Calculated properties

Zr5Ge2Te (I4/mcm)
functional: r2SCAN
unscreened Drude plasma frequency ħω_p: 2.51 eV
unscreened plasma energy (minimum over polarisation directions): 2.26 eV
lowest plasmon frequency: 17.56 eV
solar absorptivity of the opaque material: 48 %
T_lum (film thickness 10 nm): 28 %
spectral width of the hyperbolic regime: 0.00 eV